Calculated properties

| compound | symmetry | case | theory | result |
|---|---|---|---|---|
| AuCu3Sn4 | P2/m | +1.6% biaxial strain in the (001) plane | DFT-PBE | distance from Au to its farthest first-shell neighbor 2.870 angstrom; lattice strain Δd/d_0 of the (001) planes -1.896 % |
| AuITe2 | No. 51 | +3% isotropic strain within the (010) plane | DFT-r2SCAN | distance from Au to its farthest first-shell neighbor 2.713 angstrom; lattice strain Δd/d_0 of the (010) planes -1.418 % |